First-principles data

Y4As3 in R-3m | G₀W₀@r²SCAN | inelastic lifetime τ of 2 eV electrons in the G0W0 approximation: 3.6 fs | G₀W₀ IMFP for 2 eV electrons: 1.3 nm | G₀W₀ IMFP for 5 eV electrons: 0.5 nm | G0W0 quasiparticle lifetime of holes 2 eV below the Fermi level: 11.4 fs | hot-hole inelastic mean free path λ_h at 2 eV from one-shot GW: 2.66 nm
Cr1 Ga2 Te4 in No. 164, start: r²SCAN | G₀W₀@r²SCAN | inelastic lifetime τ of 2 eV electrons in the G0W0 approximation: 3.3 fs | G₀W₀ IMFP for 2 eV electrons: 1.1 nm | G0W0 quasiparticle lifetime of holes 2 eV below the Fermi level: 2.8 fs | hot-hole inelastic mean free path λ_h at 2 eV from one-shot GW: 0.6 nm | G₀W₀ IMFP for 5 eV electrons: 0.8 nm | hot-electron mean free path ratio (majority/minority spin) at 2 eV from one-shot GW: 2.18
Au1 Si1 in No. 63 | G₀W₀@r²SCAN | inelastic lifetime τ of 2 eV electrons in the G0W0 approximation: 13.5 fs | G₀W₀ IMFP for 2 eV electrons: 8.6 nm | G₀W₀ IMFP for 5 eV electrons: 2.1 nm | G0W0 quasiparticle lifetime of holes 2 eV below the Fermi level: 18.9 fs | hot-hole inelastic mean free path λ_h at 2 eV from one-shot GW: 9.9 nm
Mg1 Pd2 in No. 63 | G₀W₀@r²SCAN | inelastic lifetime τ of 2 eV electrons in the G0W0 approximation: 8.8 fs | G₀W₀ IMFP for 2 eV electrons: 9.5 nm | G₀W₀ IMFP for 5 eV electrons: 1.88 nm | G0W0 quasiparticle lifetime of holes 2 eV below the Fermi level: 3.9 fs | hot-hole inelastic mean free path λ_h at 2 eV from one-shot GW: 0.8 nm
Cu2 Sn1 Y2 in No. 65 | G₀W₀@r²SCAN | inelastic lifetime τ of 2 eV electrons in the G0W0 approximation: 5.1 fs | G₀W₀ IMFP for 2 eV electrons: 1.64 nm | G₀W₀ IMFP for 5 eV electrons: 0.6 nm | G0W0 quasiparticle lifetime of holes 2 eV below the Fermi level: 5.6 fs | hot-hole inelastic mean free path λ_h at 2 eV from one-shot GW: 2.8 nm
ZrPt in Pm-3m | G₀W₀@r²SCAN | inelastic lifetime τ of 2 eV electrons in the G0W0 approximation: 2.7 fs | G₀W₀ IMFP for 2 eV electrons: 1.89 nm | G₀W₀ IMFP for 5 eV electrons: 0.6 nm | G0W0 quasiparticle lifetime of holes 2 eV below the Fermi level: 3.6 fs | hot-hole inelastic mean free path λ_h at 2 eV from one-shot GW: 2.7 nm
Rh2 Se3 in No. 166 | G₀W₀@r²SCAN | inelastic lifetime τ of 2 eV electrons in the G0W0 approximation: 3.8 fs | G₀W₀ IMFP for 2 eV electrons: 1.8 nm | G₀W₀ IMFP for 5 eV electrons: 2.1 nm | G0W0 quasiparticle lifetime of holes 2 eV below the Fermi level: 4.7 fs | hot-hole inelastic mean free path λ_h at 2 eV from one-shot GW: 0.79 nm
Cu1 Ge1 Sr1 in No. 187 | G₀W₀@r²SCAN | inelastic lifetime τ of 2 eV electrons in the G0W0 approximation: 5.2 fs | G₀W₀ IMFP for 2 eV electrons: 3.19 nm | G₀W₀ IMFP for 5 eV electrons: 1.3 nm | G0W0 quasiparticle lifetime of holes 2 eV below the Fermi level: 3.2 fs | hot-hole inelastic mean free path λ_h at 2 eV from one-shot GW: 2.0 nm
MnP-type ZrTe | G₀W₀@r²SCAN | inelastic lifetime τ of 2 eV electrons in the G0W0 approximation: 5.0 fs | G₀W₀ IMFP for 2 eV electrons: 1.4 nm | G₀W₀ IMFP for 5 eV electrons: 0.6 nm | G0W0 quasiparticle lifetime of holes 2 eV below the Fermi level: 6.4 fs | hot-hole inelastic mean free path λ_h at 2 eV from one-shot GW: 2.91 nm
I2 Sc2 Te1 in No. 166 | G₀W₀@r²SCAN | inelastic lifetime τ of 2 eV electrons in the G0W0 approximation: 1.7 fs | G₀W₀ IMFP for 2 eV electrons: 0.3 nm | G₀W₀ IMFP for 5 eV electrons: 0.6 nm
Hf3 Li1 N4 in No. 139 | G₀W₀@r²SCAN | inelastic lifetime τ of 2 eV electrons in the G0W0 approximation: 6.8 fs | G₀W₀ IMFP for 2 eV electrons: 5.8 nm | G₀W₀ IMFP for 5 eV electrons: 1.2 nm | G0W0 quasiparticle lifetime of holes 2 eV below the Fermi level: 31.2 fs | hot-hole inelastic mean free path λ_h at 2 eV from one-shot GW: 9.6 nm
Bi2 Ti3 in No. 166 | G₀W₀@r²SCAN | inelastic lifetime τ of 2 eV electrons in the G0W0 approximation: 3.8 fs | G₀W₀ IMFP for 2 eV electrons: 0.4 nm | G₀W₀ IMFP for 5 eV electrons: 0.4 nm | G0W0 quasiparticle lifetime of holes 2 eV below the Fermi level: 4.1 fs | hot-hole inelastic mean free path λ_h at 2 eV from one-shot GW: 1.1 nm
Mo3Cr in Fm-3m | G₀W₀@r²SCAN | inelastic lifetime τ of 2 eV electrons in the G0W0 approximation: 9.1 fs | G₀W₀ IMFP for 2 eV electrons: 3.18 nm | G₀W₀ IMFP for 5 eV electrons: 1.4 nm | G0W0 quasiparticle lifetime of holes 2 eV below the Fermi level: 11.3 fs | hot-hole inelastic mean free path λ_h at 2 eV from one-shot GW: 4.6 nm
Nb1 Rb1 Se3 in No. 36 | G₀W₀@r²SCAN | inelastic lifetime τ of 2 eV electrons in the G0W0 approximation: 4.1 fs | G₀W₀ IMFP for 2 eV electrons: 1.0 nm | G₀W₀ IMFP for 5 eV electrons: 1.5 nm | G0W0 quasiparticle lifetime of holes 2 eV below the Fermi level: 4.4 fs | hot-hole inelastic mean free path λ_h at 2 eV from one-shot GW: 1.2 nm
2H-CaGe2 | G₀W₀@r²SCAN | inelastic lifetime τ of 2 eV electrons in the G0W0 approximation: 11.4 fs | G₀W₀ IMFP for 2 eV electrons: 4.3 nm | G₀W₀ IMFP for 5 eV electrons: 0.7 nm | G0W0 quasiparticle lifetime of holes 2 eV below the Fermi level: 16.3 fs | hot-hole inelastic mean free path λ_h at 2 eV from one-shot GW: 7.5 nm
Ba2 In1 Na2 in No. 139 | G₀W₀@r²SCAN | inelastic lifetime τ of 2 eV electrons in the G0W0 approximation: 3.13 fs | G₀W₀ IMFP for 2 eV electrons: 1.1 nm | G₀W₀ IMFP for 5 eV electrons: 0.4 nm | G0W0 quasiparticle lifetime of holes 2 eV below the Fermi level: 1.7 fs | hot-hole inelastic mean free path λ_h at 2 eV from one-shot GW: 0.6 nm
Ca1 In4 Ir1 in No. 51 | G₀W₀@r²SCAN | inelastic lifetime τ of 2 eV electrons in the G0W0 approximation: 15.2 fs | G₀W₀ IMFP for 2 eV electrons: 7.4 nm | G₀W₀ IMFP for 5 eV electrons: 1.0 nm | G0W0 quasiparticle lifetime of holes 2 eV below the Fermi level: 9.0 fs | hot-hole inelastic mean free path λ_h at 2 eV from one-shot GW: 2.2 nm
Cu2 Mg1 Pd6 in No. 136 | G₀W₀@r²SCAN | inelastic lifetime τ of 2 eV electrons in the G0W0 approximation: 8.1 fs | G₀W₀ IMFP for 2 eV electrons: 6.6 nm | G₀W₀ IMFP for 5 eV electrons: 2.4 nm | G0W0 quasiparticle lifetime of holes 2 eV below the Fermi level: 2.2 fs | hot-hole inelastic mean free path λ_h at 2 eV from one-shot GW: 0.3 nm
Ir1 Ni1 Zr1 in No. 194 | G₀W₀@r²SCAN | inelastic lifetime τ of 2 eV electrons in the G0W0 approximation: 9.7 fs | G₀W₀ IMFP for 2 eV electrons: 3.1 nm | G₀W₀ IMFP for 5 eV electrons: 1.1 nm | G0W0 quasiparticle lifetime of holes 2 eV below the Fermi level: 4.5 fs | hot-hole inelastic mean free path λ_h at 2 eV from one-shot GW: 0.8 nm
Rh1 W1 in No. 51 | G₀W₀@r²SCAN | inelastic lifetime τ of 2 eV electrons in the G0W0 approximation: 9.7 fs | G₀W₀ IMFP for 2 eV electrons: 4.0 nm | G₀W₀ IMFP for 5 eV electrons: 1.6 nm | G0W0 quasiparticle lifetime of holes 2 eV below the Fermi level: 7.0 fs | hot-hole inelastic mean free path λ_h at 2 eV from one-shot GW: 2.2 nm
Cd1 Li3 Sr3 in No. 44 | G₀W₀@r²SCAN | inelastic lifetime τ of 2 eV electrons in the G0W0 approximation: 2.41 fs | G₀W₀ IMFP for 2 eV electrons: 0.9 nm | G₀W₀ IMFP for 5 eV electrons: 0.3 nm | G0W0 quasiparticle lifetime of holes 2 eV below the Fermi level: 1.6 fs | hot-hole inelastic mean free path λ_h at 2 eV from one-shot GW: 0.7 nm
Au1 Ca4 Pd1 in No. 15 | G₀W₀@r²SCAN | inelastic lifetime τ of 2 eV electrons in the G0W0 approximation: 4.3 fs | G₀W₀ IMFP for 2 eV electrons: 0.9 nm | G₀W₀ IMFP for 5 eV electrons: 0.2 nm | G0W0 quasiparticle lifetime of holes 2 eV below the Fermi level: 3.4 fs | hot-hole inelastic mean free path λ_h at 2 eV from one-shot GW: 1.3 nm
Pt3 Ti2 in No. 63 | G₀W₀@r²SCAN | inelastic lifetime τ of 2 eV electrons in the G0W0 approximation: 3.5 fs | G₀W₀ IMFP for 2 eV electrons: 0.6 nm | G₀W₀ IMFP for 5 eV electrons: 0.86 nm | G0W0 quasiparticle lifetime of holes 2 eV below the Fermi level: 7.8 fs | hot-hole inelastic mean free path λ_h at 2 eV from one-shot GW: 1.9 nm
B1 S4 Sc5 in No. 87 | G₀W₀@r²SCAN | inelastic lifetime τ of 2 eV electrons in the G0W0 approximation: 4.1 fs | G₀W₀ IMFP for 2 eV electrons: 0.9 nm | G₀W₀ IMFP for 5 eV electrons: 0.3 nm | G0W0 quasiparticle lifetime of holes 2 eV below the Fermi level: 5.1 fs | hot-hole inelastic mean free path λ_h at 2 eV from one-shot GW: 0.64 nm
Zr2Be2In in P4/mbm | G₀W₀@r²SCAN | inelastic lifetime τ of 2 eV electrons in the G0W0 approximation: 5.0 fs | G₀W₀ IMFP for 2 eV electrons: 1.6 nm | G₀W₀ IMFP for 5 eV electrons: 0.5 nm | G0W0 quasiparticle lifetime of holes 2 eV below the Fermi level: 4.2 fs | hot-hole inelastic mean free path λ_h at 2 eV from one-shot GW: 1.6 nm
ThSi2-type BaGe2 in No. 141 | G₀W₀@r²SCAN | inelastic lifetime τ of 2 eV electrons in the G0W0 approximation: 7.2 fs | G₀W₀ IMFP for 2 eV electrons: 4.3 nm | G₀W₀ IMFP for 5 eV electrons: 1.4 nm | G0W0 quasiparticle lifetime of holes 2 eV below the Fermi level: 3.1 fs | hot-hole inelastic mean free path λ_h at 2 eV from one-shot GW: 1.4 nm
Ir3 Os1 in No. 221 | G₀W₀@r²SCAN | inelastic lifetime τ of 2 eV electrons in the G0W0 approximation: 4.0 fs | G₀W₀ IMFP for 2 eV electrons: 3.3 nm | G₀W₀ IMFP for 5 eV electrons: 2.1 nm | G0W0 quasiparticle lifetime of holes 2 eV below the Fermi level: 6.6 fs | hot-hole inelastic mean free path λ_h at 2 eV from one-shot GW: 4.0 nm
Cu2 Ni1 Zn1 in No. 123 | G₀W₀@r²SCAN | inelastic lifetime τ of 2 eV electrons in the G0W0 approximation: 10.4 fs | G₀W₀ IMFP for 2 eV electrons: 13.9 nm | G₀W₀ IMFP for 5 eV electrons: 2.7 nm | G0W0 quasiparticle lifetime of holes 2 eV below the Fermi level: 6.1 fs | hot-hole inelastic mean free path λ_h at 2 eV from one-shot GW: 1.0 nm
CrB-type HfAl | G₀W₀@r²SCAN | inelastic lifetime τ of 2 eV electrons in the G0W0 approximation: 7.5 fs | G₀W₀ IMFP for 2 eV electrons: 3.5 nm | G₀W₀ IMFP for 5 eV electrons: 0.9 nm | G0W0 quasiparticle lifetime of holes 2 eV below the Fermi level: 4.6 fs | hot-hole inelastic mean free path λ_h at 2 eV from one-shot GW: 1.8 nm
Ni4Ga3Si in R3 | G₀W₀@r²SCAN | inelastic lifetime τ of 2 eV electrons in the G0W0 approximation: 10.3 fs | G₀W₀ IMFP for 2 eV electrons: 6.1 nm | G₀W₀ IMFP for 5 eV electrons: 2.72 nm | G0W0 quasiparticle lifetime of holes 2 eV below the Fermi level: 10.2 fs | hot-hole inelastic mean free path λ_h at 2 eV from one-shot GW: 0.8 nm
rock-salt LaTe in Fm-3m | G₀W₀@r²SCAN | inelastic lifetime τ of 2 eV electrons in the G0W0 approximation: 1.7 fs | G₀W₀ IMFP for 2 eV electrons: 0.3 nm | G₀W₀ IMFP for 5 eV electrons: 0.7 nm
Sc1 Si1 in No. 62 | G₀W₀@r²SCAN | inelastic lifetime τ of 2 eV electrons in the G0W0 approximation: 5.9 fs | G₀W₀ IMFP for 2 eV electrons: 2.0 nm | G₀W₀ IMFP for 5 eV electrons: 0.4 nm | G0W0 quasiparticle lifetime of holes 2 eV below the Fermi level: 7.1 fs | hot-hole inelastic mean free path λ_h at 2 eV from one-shot GW: 2.3 nm